{"compound": "Mg3Nb2O8", "space_group": "C2/m", "method": "BSE on r²SCAN", "O K-edge XLD [Mb]": 2.10, "E_CBM − E_peak for the first O K-edge XANES peak (BSE) [eV]": 1.1}